Calculations on a two-dimensional structure of HfZrSe2Te2 (P2/m) (thickness 1 layer) with rVV10 yield a heat of formation of -0.93 eV/atom.
With PBE, we obtain for cobalt on the nickel site (CoNi) in NiCuAl3 (P3m1) (1 in every 6 substituted) an energy of substitution of -0.01 eV.
With SevenNet-0 (machine-learned potential), we obtain for the (0 0 1) surface of rutile VO2 (d_slab = 7.0 Å) a γ_surf of 1.22 J/m².
With LDA, we obtain for Sn2PtS3Se3 (Cm) (remark: doubtful) a conduction-band effective mass of 0.60 m_e.
Calculations on phosphorus on the tellurium site (PTe) (6-fold site) in a sheet of Bi2Te3 (1 in every 21 substituted) with WC yield an electron work function of 5.41 eV.
With LAK, we obtain for a two-dimensional structure of CrBr3 (R-3) (thickness 1 layer) a magnetic moment of 0.75 Bohr magnetons per atom.
With PBEsol, we obtain for SnGe2SeTe2 (P3m1) a cell parameter a of 4.161 Å, a c-axis lattice parameter of 10.42 Å, a mass per unit volume of 6.357 g/cm^3, a mean nearest-neighbour distance of 2.867 Å and a shortest nearest-neighbor distance of 2.733 Å.
With PBE, we obtain for the (110) surface of rutile GeO2 (P42/mnm) (9.5 Å film) a γ_surf of 0.88 J/m².
Calculations on InAlO3 (R3c) with MACE-MPA-0+D3(BJ) (machine-learned potential) yield a Hill shear modulus of 95.72 GPa, an E_Hill of 242.6 GPa, a single-crystal elastic constant C11 of 360.6 GPa, a single-crystal elastic constant C12 of 156.6 GPa, a single-crystal elastic constant C13 of 90.46 GPa and a single-crystal elastic constant C33 of 228.7 GPa.
Calculations on a neutral vacant nitrogen site (VN) (site 1 of 4) in Hf8N5 (P-4m2) (Hf-rich environment, 26 atoms per supercell) with PBEsol yield an energy of formation of 0.13 eV.
With PBE, we obtain for the (10-10) surface of V3CN2 (P-3m1) (d_slab = 7.6 Å) a mean nearest-neighbour distance of 1.913 Å, a slab thickness d between the centres of the outermost atoms of 6.638 Å and a shortest nearest-neighbor distance of 1.805 Å.
Calculations on the (0 1 0) surface of Si3CSn2 (Imm2) (d_slab = 17.7 Å) with rSCAN yield an electron work function of 4.53 eV.